Simulation summary

clean α-Al2O3(0001), Si atom (in H5Si2; bonded to 3 H and Si) of reacted Si2H6 (split into H5Si2 (on O) and H (on Al)), coverage 0.73 per nm²; HSE06 ΔSCF on r2SCAN+rVV10 geometries (remark: not checked against measurements; other products may be lower); Si 2p3/2 core-level shift (CLS) from the line of Si with bonds to 3 H and to Si in gas-phase Si2H6 -0.28 eV